r2SCAN gives orthorhombic Co$_4$Ir$_2$VTa$_3$ in Amm2 a formation energy of -0.27 eV/atom.

DD-RSH-CAM predicts that monoclinic MnCd$_2$SbO$_6$ in C2/m (remark: not the ground state) has a calculated largest eigenvalue gap in the neighborhood of the Fermi level of 3.711 eV, a calculated electronic gap between occupied and empty levels of 3.711 eV and a max. atomic spin moment m$_s$ of 3.631 Bohr magnetons.

PBEsol gives a neutral Ga vacancy (next to 1 As and 3 P) in Ga6P5As in P2 (24-atom cell, from the pure elements) (remark: doubtful: it relaxed to a cell whose proportions differ from the given one's by over 8%) a formation energy E$_f$ of 3.86 eV.

vdW-DF2 gives a Mn$_{\mathrm{Ga}}$ center in chalcopyrite copper gallium telluride (sublattice concentration 1/10) (remark: doubtful: the moment doesn't fit the electron count, so bands are partly filled on this k-mesh) a total spin magnetic moment of the cell of 4.166 Bohr magnetons and a max. atomic spin moment m$_s$ of 3.909 Bohr magnetons.

PBEsol gives a neutral V$_{\mathrm{In}}$ center (12-fold site) in monoclinic In$_3$Zn$_8$Ca$_3$ in C2/m (28 atoms per supercell, pure elements as reference) (remark: doubtful) a formation energy E$_f$ of 1.38 eV.

MACE-MPA-0 (machine-learned potential) predicts that rhombohedral ZnHf$_2$N in R$\bar{3}$m has a c$_{44}$ of 81.15 GPa, a ν (Hill average) of 0.295, a longitudinal sound speed in the polycrystalline material of 4.738 km/s, a polycrystalline shear wave velocity of 2.555 km/s and an elastic-constant Debye temperature T$_D$ of 340.5 K.

optPBE-vdW gives the (001) surface of La3In2Ga2 in C2/m (7.8 Å film) (remark: doubtful: it includes the strain energy of another functional's geometry) a surface energy per unit area of 0.88 J m⁻².

r2SCAN predicts that a tetragonal RhFeBaP$_2$(100) slab in I$\bar{4}$m2 (film thickness 3.8 Å) has a work function of 4.35 eV.